DFT results

According to ωB97X-D3(BJ), gaseous RuClBr3 (name: tribromochlororuthenium) has an internuclear separation R(Ru–Cl) of 2.160 angstrom, a Ru–Br distance (center to ligand) of 2.295 angstrom, a Br–Ru–Br angle of 108 deg and an angle Br-Ru-Cl of 111 deg.